Calculated properties

| Crystal | Symmetry | System | Theory | Remark | Result |
|---|---|---|---|---|---|
| Ba$_2$GaBi$_5$ | I4mm | neutral vacancy on the gallium sublattice, 32-atom host supercell, chemical potentials taken from the elemental phases | mBEEF | doubtful: it includes the strain energy of another functional's geometry | formation energy E$_f$ -0.06 eV |
| LaIr$_2$PdAl$_4$ | R$\bar{3}$m | (10$\bar{1}$0) slab, 6.1 Å thick film | DFT-HSE06 | - | vacuum work function 3.38 eV |
| GaBiO$_4$ | Cmmm | - | MACE-MPA-0 (machine-learned potential) | - | volume 12.4 Å³ per atom |
| Ag3CuIn4Te8 | P-4 | Ge substituting for In (site 2 of 3), 1 in 8 | MACE-MPA-0 (machine-learned potential) | - | ΔE$_{sub}$ 1.11 eV |